DFT results

NiAs-type CuSn, rhodium atom occupying a tin lattice site (Rh_Sn), 1 in 16 | r2SCAN | lattice constant a 4.109 Å | lattice constant c 5.008 Å | mean distance from the doped site to its 6 nearest neighbours 2.631 Å | change in volume per atom -1.754 %
Fe3Sn in No. 194, platinum atom occupying an iron lattice site (Pt_Fe), 1 in 18 | PBEsol | lattice constant a 5.380 Å | lattice constant c 4.288 Å | mean distance from the doped site to its 12 nearest neighbours 2.698 Å | change in volume per atom 1.819 %
Mg2Pd8Zn in No. 65, indium atom occupying a magnesium lattice site (In_Mg), 1 in 6 | r2SCAN | lattice constant a 5.641 Å | lattice constant b 5.640 Å | lattice constant c 10.80 Å | mean distance from the doped site to its 12 nearest neighbours 2.808 Å | change in volume per atom 0.634 %
Ta7VC8 in P-1 | r2SCAN | lattice constant a 3.137 Å | lattice constant b 5.431 Å | lattice constant c 10.38 Å
AgIn2SbTe2 in No. 8, germanium atom occupying an indium lattice site (Ge_In), 1 in 12 | r2SCAN | lattice constant a 7.957 Å | lattice constant b 13.74 Å | lattice constant c 7.623 Å | mean distance from the doped site to its 4 nearest neighbours 2.806 Å | change in volume per atom -0.605 %
Ga6PSb5 in Pm, Si substituting for Ga (site 2 of 6), 1 in 12 | r2SCAN | lattice constant a 7.324 Å | lattice constant b 4.321 Å | lattice constant c 10.32 Å | mean distance from the doped site to its 4 nearest neighbours 2.545 Å | change in volume per atom -0.219 %
B4BaPt4 in No. 87, carbon atom occupying a boron lattice site (C_B), 1 in 12 | r2SCAN | lattice constant a 8.473 Å | lattice constant c 3.557 Å | mean distance from the doped site to its 6 nearest neighbours 2.221 Å | change in volume per atom 0.017 %
GaRh5Y6 in No. 12 | r2SCAN | lattice constant a 8.438 Å | lattice constant b 14.63 Å | lattice constant c 4.856 Å
chalcopyrite MgP2Si, sodium atom occupying a magnesium lattice site (Na_Mg), 1 in 16 | r2SCAN | lattice constant a 5.764 Å | lattice constant c 10.08 Å | mean distance from the doped site to its 4 nearest neighbours 2.682 Å | change in volume per atom 0.401 %
Al5PSb4 in No. 8, arsenic atom occupying a phosphorus lattice site (As_P), 1 in 5 | r2SCAN | lattice constant a 7.388 Å | lattice constant b 21.39 Å | lattice constant c 4.270 Å | mean distance from the doped site to its 4 nearest neighbours 2.510 Å | change in volume per atom 0.440 %
hexagonal Cu3P | PBEsol | lattice constant a 6.854 Å | lattice constant c 7.099 Å; vs experiment: a = 6.954, c = 7.149 Å (hP24)
RbCrS2O8 in P-3, Se substituting for S, 1 in 6 | HSE06 | lattice constant a 4.858 Å | lattice constant c 8.606 Å | mean distance from the doped site to its 4 nearest neighbours 1.633 Å | change in volume per atom 1.755 %
Ca2MgAu4Ga3 in P-4m2 | r2SCAN | lattice constant a 4.362 Å | lattice constant c 10.89 Å
β-MoB2 in R-3m, Ga substituting for Mo, 1 in 8 | r2SCAN | lattice constant a 3.007 Å | lattice constant c 21.05 Å | mean distance from the doped site to its 10 nearest neighbours 2.413 Å | change in volume per atom 0.427 %
TiTa4NbC6 in Pmm2, Mn substituting for Nb, 1 in 4 | r2SCAN | lattice constant a 3.140 Å | lattice constant b 4.436 Å | lattice constant c 9.424 Å | mean distance from the doped site to its 6 nearest neighbours 2.211 Å | change in volume per atom -0.391 %
As3BiGa3In in No. 8 | r2SCAN | lattice constant a 7.205 Å | lattice constant b 4.172 Å | lattice constant c 14.21 Å | density 5.976 g/cm³ | mean distance to the nearest neighbour 2.538 Å | mean distance from Bi to its 4 nearest neighbours 2.792 Å
NiAs-type AlP, copper atom occupying an aluminum lattice site (Cu_Al), 1 in 18 | r2SCAN | lattice constant a 3.589 Å | lattice constant c 5.687 Å | mean distance from the doped site to its 6 nearest neighbours 2.516 Å | change in volume per atom -0.417 %
Cd4HgO5 in C2/m, S substituting for O (next to 6 Cd), 1 in 15 | r2SCAN | lattice constant a 11.25 Å | lattice constant b 3.391 Å | lattice constant c 8.301 Å | mean distance from the doped site to its 6 nearest neighbours 2.552 Å | change in volume per atom 3.339 %
chalcopyrite ZnSnAs2 in I-42d, Ag substituting for Zn, 1 in 8 | r2SCAN | lattice constant a 5.863 Å | lattice constant c 11.85 Å | mean distance from the doped site to its 4 nearest neighbours 2.542 Å | change in volume per atom 0.681 %
Nb3Pd in No. 223 | r2SCAN | lattice constant a 5.174 Å
Cu3Ga4GeSr2 in No. 115, aluminum atom occupying a germanium lattice site (Al_Ge), 1 in 4 | r2SCAN | lattice constant a 4.242 Å | lattice constant c 10.63 Å | mean distance from the doped site to its 4 nearest neighbours 2.597 Å | change in volume per atom 0.047 %
Pt2RhSc in No. 123 | r2SCAN | lattice constant a 3.924 Å | lattice constant c 3.999 Å
D024 Pt3Ti | r2SCAN | lattice constant a 5.551 Å | lattice constant c 9.039 Å; vs experiment: a = 5.52, c = 9.019 Å (D0_24)
CIn2OTi4 in No. 164, nitrogen atom occupying a carbon lattice site (N_C), 1 in 4 | r2SCAN | lattice constant a 3.095 Å | lattice constant c 14.08 Å | mean distance from the doped site to its 6 nearest neighbours 2.097 Å | change in volume per atom -0.633 %